Calculated properties

Crystal, System, Method, Remark, Result
clean (110) surface of RuAl, "surface Al atom (bonded to 6 Ru and 2 Al, and to Nb of the adsorbate; 0.3 Å below the adsorbate-free surface's top heavy atom) beside intact adsorbed NbCl5, coverage 1.00 per nm²", PBEsol ΔSCF on r2SCAN+rVV10 geometries, "its lab check passed, but had no case like this; its calibration, in a metal, may not carry over; at best metastable, as a reacted form is lower", "Al 2p3/2 core-level binding energy (CLBE, Fermi-level reference, aligned to one measured peak) 71.44 eV"
clean (10-10) surface of AlN, "surface Al atom (bonded to 3 N; 0.9 Å below the adsorbate-free surface's top heavy atom) beside reacted NF3 (split into N (on N) and 3 × F (on Al)), coverage 1.08 per nm²", HSE06 ΔSCF on r2SCAN+rVV10 geometries, "its lab check passed, but had no case like this; its calibration, in a metal, may not carry over; other products may be lower", binding energy Eb of the aluminum 2p3/2 level with respect to the vacuum level of the surface without adsorbates (calibrated to one measured line) 78.18 eV
amorphous Al2O3 bearing 7.2 fluorine atoms per square nanometer, "surface Al atom (bonded to F and 4 O, and to N of the adsorbate; 1.6 Å below the adsorbate-free surface's top heavy atom) beside intact adsorbed trisilylamine, coverage 0.90 per nm²", r2SCAN ΔSCF on r2SCAN+rVV10 geometries, "its lab check passed, but had no case like this; one small patch, and a learned potential made the glass; the surface is metastable, as it has a lower form; its calibration, in a metal, may not carry over", binding energy Eb of the aluminum 2p3/2 level with respect to the vacuum level of the surface without adsorbates (calibrated to one measured line) 81.76 eV
clean (110) surface of NiAl, "surface Al atom (bonded to 6 Ni and 3 Al, and to F and C of the adsorbate; 0.1 Å above the adsorbate-free surface's top heavy atom) beside reacted hexafluorobutadiene (split into 2 × F (on Al) and C4F4 (on Al and Ni)), coverage 1.08 per nm²", PBEsol ΔSCF on r2SCAN+rVV10 geometries, "its lab check passed, but had no case like this; its calibration, in a metal, may not carry over; other products may be lower", "Al 2p3/2 core-level binding energy (CLBE, Fermi-level reference, aligned to one measured peak) 73.34 eV"